Task: estimate the RPBE on r²SCAN+rVV10 geometries result for (0001)-oriented wurtzite Ga0.67Sc0.33N between short-circuited vanadium-terminated VN(111) electrodes (8 cation planes across the film, ordered cation sublattice with zigzag chains of the minority species, film's in-plane lattice imposed on NaCl-type VN, no domain walls) (remark: not checked against measurements; an interface reacted; rough, as the potential in the film isn't linear).
Answer: Ez in the film (+z along the out-of-plane polarization) 0.1 MV/cm

Q: What does LAK on r²SCAN geometries give for an O atom (bonded to 2 In and 1 Ga; 3.81 Å from the defect) at interstitial H (charge -1; as a hydroxyl; nearest metals Ga at 2.3 Å, Ga at 2.5 Å, In at 2.5 Å, Ga at 2.9 Å and In at 3.0 Å) in amorphous indium gallium oxide with an atomic In:Ga ratio of 1:2 (remark: such values missed their lab check; a learned potential made the glass; metals trap two of the electrons, and in HSE06 such forms are almost never as stable as charge +1; includes a lasting rearrangement of the glass)?
A: The C_Q (e²qQ/h) of ¹⁷O is 3.39 MHz.

Q: What does PBEsol on r²SCAN+rVV10 geometries give for a metal-ferroelectric-metal stack of (001)-oriented P4mm BaTiO3 and Pt(001) electrodes at zero bias (17 cation planes thick, ending in BaO, fcc Pt strained to fit the film, abrupt single-domain model, with Ca in place of all the outermost cations at its top interface, polarized away from the top interface, reached by spontaneous reversal from the opposite polarity) (remark: not checked against measurements)?
A: The Ez in the film (+z along the out-of-plane polarization) is 0.6 MV/cm.

Task: estimate the r²SCAN+rVV10 on rescaled rev-vdW-DF2 geometries result for outward hopping of atomic N at the Rh(100) facet (6 N* per cell, areal density 10.4 nm⁻², weakest-binding N emerging from its minimum-energy site ≤ 2.15 Å deep to its minimum-energy surface site, other N* staying adsorbed) (remark: not checked against measurements; a whole plane shifted sideways, so it may depend on the slab's size; metastable, as a structure with one of the layer's atoms under the surface lies lower; a lower route may have been missed).
Answer: ZPE-uncorrected overall barrier 0.48 eV

Q: What does PBEsol on r²SCAN geometries give for a recoiling P atom in InP in F-43m (E_PKA = 15.7 eV, one run, T = 0 K, 144 atoms, CN = 4 (In), initial velocity along [0.17 -1 0.01], 48° off the PKA→bonded neighbor vector, impact parameter b = 1.7 Å to In 4.6 Å ahead) (remark: not checked against measurements)?
A: The stored defect energy after relaxation is 4.40 eV.

Task: estimate the PW6B95-D3(BJ)//ωB97X-D3(BJ) result for the gas-phase ligand-exchange reaction Ni(acac)2 + SiH2I2 → Ni(acac)I + SiH2IOC(CH3)(CHC(CH3)(O)) (acac: acetylacetonate) (remark: not checked against measurements; a ground state's spin is unsure).
Answer: heat of reaction ΔH at 298 K 7.1 kJ/mol

Q: What does PBEsol on rescaled r²SCAN geometries give for cleavage through a sheet of Zn on Al sites in the (10-10) plane of AlN in P63mc (wurtzite phase, Zn areal density 1.62 nm⁻², i.e. 1 per 4 in-plane primitive cells, no net charge, cleavage between atomic layers separated by 1.79 Å, mixed Al/N termination on each side) (remark: not checked against measurements)?
A: The change in rigid work of separation per Zn atom relative to the pure crystal is -1.44 eV, the rigid-block cohesive strength estimated at the separation of maximum traction in r2SCAN is 40.0 GPa and the relative change in peak traction compared with the pure crystal, estimated at the r2SCAN peak opening is -4.9 %.

Task: estimate the DD-r²SCAN + one-dimensional multiphonon theory with HSE06 coupling result for As on Al's site in alpha-Al2O3 in R-3c (net spin 1 μB at charge -1 and 0 μB at charge -2) (remark: such values missed their lab check badly, and real capture can be far faster).
Answer: direct multiphonon electron capture cross-section at room temperature, charge state -1 1.3e-20 cm²

Task: estimate the r²SCAN+rVV10 result for the reaction ZrCl3* + F* → Zr vacancy + ZrFCl3(g) at a top Zr atom (originally bonded to 6 F; already out on the surface, 6.4 Å from its lattice site) on fluorinated m-ZrO2(-111) with 18.0 F/nm² (for a reconstructed variant of the surface, lateral cell area 1.33 nm²) (remark: not checked against measurements; the surface has many rebuilt forms, and lower ones may exist; the surface is metastable, as it has a lower form).
Answer: energy change on desorption of the etch product 2.39 eV

Task: estimate the r2SCAN result for C_{Si}–B_{Si} in 4H-SiC in P63mc (lowest-energy configuration for each charge state) (remark: the pair may not be bound; its two charges lie on unlike sites or axes; not checked against measurements).
Answer: transition level ε(0/−1) measured from the VBM 0.56 eV, d(ET − EV)/dp, 0/-1 level -16 meV/GPa and pressure derivative of the (0/-1) level depth below the conduction-band minimum 18 meV/GPa

Task: estimate the RPBE on r²SCAN geometries result for the recoil ejection of Cl from the surface of (2×1)-reconstructed Si0.5Ge0.5(100) surface with one H bonded to each dimer atom and 3.3 HCl per nm² added afterward (outward normal impulse on an outermost chlorine atom bound to 1 surface silicon atom, 1.22 nm² simulation cell at 0 K) (remark: not checked against measurements).
Answer: ΔE for removal of neutral Cl to infinity (all atoms frozen) 4.17 eV

Q: What does rev-vdW-DF2 give for the splitting of surface-bound CH2C(CH2)N into surface-bound CH2C(CH)N and one hydrogen adatom on the nickel/silicon-terminated (010) face of NiSi (b the shortest axis, c the longest) (remark: not checked against measurements)?
A: The ΔE_rxn (species adsorbed separately) is 0.55 eV.

Task: estimate the r2SCAN result for an O atom (bonded to 3 Ga; 3.01 Å from the defect) at an O vacancy holding one H (charge +1; as H on metal; the missing O was bonded to 2 In and 2 Ga; nearest metals Ga at 1.9 Å, Ga at 2.2 Å, In at 2.4 Å, In at 2.4 Å and Zn at 3.5 Å) in amorphous In-Ga-Zn oxide (In:Ga:Zn = 2:3:1) (remark: such values missed their lab check; a learned potential made the glass).
Answer: C_Q (e²qQ/h) of ¹⁷O 5.27 MHz and asymmetry parameter of the nuclear quadrupole interaction 0.51

Q: What does PBEsol give for O on S's site next to a vacancy of Mo in 2H-MoS2 in P63/mmc (2H polytype, at the measured lattice, charge -2, C1 symmetry, local vibrational mode: the only one found about its light atoms) (remark: the structure may be metastable in r2SCAN)?
A: The harmonic vibrational frequency is 600 cm-1.

Task: estimate the PBEsol on r²SCAN+rVV10 geometries result for a free-standing (101) film of 6 cation layers cut from tetragonal (P42/nmc) Hf0.5Zr0.5O2 (indexed on a 3.6 × 3.6 × 5.2 Å cell, Hf and Zr in alternate planes, 1×2 cell, bare, doped with 2 La for Hf and 1 O vacancy per 90 Å² cell, dopants in the outermost cation layer at the face with the lower vacuum level before doping) (remark: the same calculation in r2SCAN+rVV10 missed its lab check; the doped film is only metastable with the dopants in the middle).
Answer: relative energy of La at this site vs. the film center (negative if more stable here) -1.519 eV per La

Task: estimate the r2SCAN result for an O atom (bonded to 2 In and 2 Zn; 3.93 Å from the defect) at interstitial H (charge +1; as a hydroxyl; nearest metals Zn at 2.5 Å, Zn at 2.5 Å, Zn at 2.5 Å, Zn at 2.6 Å and Zn at 2.8 Å) in amorphous In-Ga-Zn oxide (In:Ga:Zn = 5:1:6) (remark: such values missed their lab check; a learned potential made the glass; includes a lasting rearrangement of the glass).
Answer: C_Q (e²qQ/h) of ¹⁷O 4.13 MHz and asymmetry parameter of the nuclear quadrupole interaction 0.33

Task: estimate the r2SCAN result for interstitially incorporated Cr in amorphous Si3N4 (net charge +3, mean of per-cell minimum-energy sites) (remark: a learned potential made the glass; the guest binds to a flaw of the glass in some cells).
Answer: QB(Cr) 1.64 e and total magnetization 3 μ_B

Q: What does r2SCAN give for an In atom (bonded to 5 O; to 6 O without the defect; 2.17 Å from the defect) at an O vacancy with one H 3.5 Å away (charge -1; as H on metal; the missing O was bonded to 3 In and 1 Ga; the metals nearest to the vacant site are In at 1.6 Å, In at 1.8 Å, In at 2.2 Å, Zn at 3.5 Å and Ga at 3.6 Å) in amorphous InGaZnO4 (remark: such values missed their lab check, which had only other elements; a learned potential made the glass; metals trap two of the electrons, and in HSE06 such forms are almost never as stable as charge +1)?
A: The indium-115 quadrupolar coupling C_Q is -154 MHz and the asymmetry parameter of the nuclear quadrupole interaction is 0.20.

Q: What does r²SCAN on HSE06 geometries give for V_{Ga}–B_{Ga} in ZB GaAs (charge -1, spin 1, about Cs symmetry, nucleus: As with 4 Ga at 2.45 to 2.48 Å, 7.9 Å from the atom with the most spin, mean of 2 alike)?
A: The quadrupole coupling constant e²qQ/h of ⁷⁵As is 11.9 MHz and the net unpaired spin inside the atomic Voronoi polyhedron is 0.042 electrons.

Q: What does r²SCAN on HSE06 geometries give for Zr_{Si}–C_{O} in α-quartz SiO2 in P3221 (charge +1, spin 1/2, about C1 symmetry, nucleus: O with 1 C at 1.35 Å and 1 Si at 1.65 Å, 1.35 Å from the atom with the most spin) (remark: a lower, rearranged state exists; in a test radical the isotropic part was over 25% off the all-electron value)?
A: The ¹⁷O A_iso is -27.8 MHz and the axial component of the ¹⁷O hyperfine tensor, (A∥ − A_iso)/2 is -22.5 MHz.

Q: What does B3LYP-D4/C-PCM with no outer waters give for aqueous [Cu(C2H3O3)(H2O)] (distorted T-shaped, singlet, ligand bound by 1 alcohol OH and 1 carboxyl O, protonated at coordinated alcohol O; ligand, in any protonation state: glycolate)?
A: The bond distance d(O–H) for the H with the most positive atomic charge is 0.972 Å, the zero-point energy is 211.1 kJ/mol and the coordination number of the Cu center is 3.

Task: estimate the ωB97M-V//ωB97X-D3(BJ) result for the gas-phase abstraction Hf(N(CH3)2)3Cp + CH3 → Hf(CH3NCH2)(N(CH3)2)2Cp + CH4 (remark: this method missed its lab check on activation energies).
Answer: activation enthalpy ΔH‡ at 298 K for the doublet pathway from isolated reactants 30.1 kJ/mol

Q: What does r²SCAN+rVV10//rev-vdW-DF2 give for AlH(CH3)2 adsorbed on Al/Ir-terminated IrAl(110) precovered with 2.9 PF3 per nm² (1.02 nm² cell) (remark: the same calculation in rev-vdW-DF2 missed its lab check on clean surfaces; a bond is so stretched that an adsorbate may be little more than its pieces; it may split as it lands)?
A: The shift in adsorption energy vs. the clean surface (positive if weaker) is 0.14 eV.

Task: estimate the rev-vdW-DF2 result for monolayer puckered GeS (free-standing) containing Si_Ge (remark: such values missed their lab check).
Answer: transition level ε(+1/0) measured from the VBM 0.08 eV, transition level ε(+1/0) measured down from the CBM 1.58 eV and vacuum-aligned ε(+1/0) -5.08 eV

Task: estimate the PBEsol on rescaled r²SCAN geometries result for one argon atom introduced into the amorphous TiSi structure (in one cell, at the most stable site, with nearby atoms Ti 2.58, Ti 2.60, Si 2.81, Si 2.83, Ti 3.15, Ti 3.25 Å away, without zero-point energy) (remark: not checked against measurements; a site's energy may be too low, if the glass itself settled; a most stable site has a host atom moved to another place, and a lower one may have been missed; a learned potential made the glass).
Answer: solution energy at the most stable site per atom, from Ar gas 4.05 eV

Task: estimate the HSE06 result for interstitial Be (Be_{i}) diffusion in HfSiO4 in I41/amd (path: the lowest for long-range travel along one line, charge +2) (remark: not checked against measurements).
Answer: minimum eigenvalue of ΔPij = Pij(saddle) − ⟨Pij(ground state)⟩, averaged over orientations, P being the elastic dipole tensor (positive for expansion) -3.1 eV, ΔP2 (ΔP1 ≤ ΔP2 ≤ ΔP3), principal values of the saddle-point elastic dipole minus the orientation-averaged ground-state dipole, positive = expansive 0.9 eV and largest principal value of the saddle-point elastic dipole tensor relative to the orientationally averaged ground-state dipole tensor (positive for lattice expansion) 4.2 eV

Task: estimate the HSE06 result for Ti_{Si}–Si_{N} in beta-Si3N4 (charge +2, spin 3/2, on the N site with 3 Si at a mean 1.74 Å, about Cs symmetry, nucleus: Si with 4 N at 1.72 to 1.79 Å, 3.5 Å from the atom with the most spin, mean of 2 alike) (remark: the ground state is unsure; the isotropic part lacks core polarization).
Answer: A_iso(²⁹Si) -5.46 MHz and anisotropic HF interaction constant b for ²⁹Si (defined by A∥ = a + 2b) -0.48 MHz

Q: What does LAK on r²SCAN geometries give for an O atom (bonded to 2 In and 2 Ga at 1.88 to 2.38 Å) in amorphous indium gallium oxide with an atomic In:Ga ratio of 3:1 (quenched, defect-free, sample ID 5) (remark: such values missed their lab check; a learned potential made the glass)?
A: The C_Q (e²qQ/h) of ¹⁷O is 2.76 MHz.

Q: What does PBE0-D3(BJ)//ωB97X-D3(BJ) give for the gas-phase dissociative ionization e⁻ + P(NEtMe)2(OH) → P(NEtMe)(OH)⁺ + NEtMe + 2 e⁻ (remark: not checked against measurements)?
A: The 0 K thermochemical threshold energy is 8.82 eV.

Task: estimate the r²SCAN ΔSCF result for S_{C}–O_{C} in cubic diamond (C) (charge +2, atom: O with 3 C at 1.52 Å, part of the defect) (remark: such values missed their lab check; one k-point can split like atoms by about 0.3 eV).
Answer: ΔEB(O 1s) relative to O_i (q = 0) 3.60 eV, initial-state O 1s binding-energy shift with respect to the O interstitial with charge 0 4.89 eV and final-state contribution to the O 1s core-level shift relative to interstitial O in charge state 0 -1.29 eV

Q: What does rev-vdW-DF2 give for an ordered monolayer of the carboxylic acid C19H38O2 (R-COOH → RCOO* + ½ H2, R = octadecyl) on bare TiN(100) (3.74 molecules per nm², 1 per cell) (remark: this kind of calculation missed its lab check)?
A: The film thickness from the topmost atom of the uncoated substrate to the topmost atom of the monolayer, ignoring hydrogen is 18.0 Å.

Task: estimate the RPBE ΔSCF on r²SCAN+rVV10 geometries result for a surface Pt atom (bonded to 9 Pt, and to 2 Si of the adsorbate; 0.2 Å above the adsorbate-free surface's top heavy atom) beside reacted Si2H6 (split into 2 × SiH (on Pt) and 4 × H (on Pt)) on bare Pt(111) (coverage 0.94 per nm²) (remark: its lab check passed, but had no case like this; other products may be lower).
Answer: Pt 4f7/2 binding energy (referenced to the Fermi level, calibrated to one measured line) 71.97 eV and Pt 4f7/2 relative binding energy (substrate line set to zero) 0.90 eV